{"compound": "barium yttrium gallium oxide (Ba6Y2Ga4O15)", "space_group": "No. 13", "system": "(101)-oriented surface", "method": "DFT-r2SCAN", "surface formation energy [J m-2]": 0.94}
{"compound": "lanthanum cobalt boride (LaCo4B)", "space_group": "No. 191", "system": "(10-13)-oriented surface", "method": "DFT-r2SCAN", "surface formation energy [J m-2]": 1.90}
{"compound": "InZnGeAs3", "space_group": "No. 8", "system": "(112)-oriented surface", "method": "DFT-r2SCAN", "surface formation energy [J m-2]": 0.64}
{"compound": "In2SbTe", "space_group": "No. 123", "system": "(111)-oriented surface", "method": "r²SCAN+rVV10", "surface formation energy [J m-2]": 0.52}